Q: What does rev-vdW-DF2 give for the sublimation Zn4(C5H9O)4(Et)4(s) → Zn4(C5H9O)4(Et)4(g) (C5H9O has SMILES [O-]CC1CCC1) (molecular crystal in the I41/a structure, primitive cell of 2 formula units) (remark: this method missed its lab check on differences between like compounds)?
A: The ΔZPE of sublimation is -4.7 kJ mol⁻¹.

Task: estimate the rev-vdW-DF2 result for solid Os(C9H12)(C6H10)(CO) (C9H12 has SMILES C1=CC2CC=CC(C1)C2, C6H10 has SMILES C=C(C)C(=C)C) (molecular crystal, SG P-1, 2 f.u./primitive cell, hypothetical packing modeled on the Ru analog) (remark: this method missed its lab check on differences between like compounds).
Answer: ΔZPE of sublimation -1.8 kJ mol⁻¹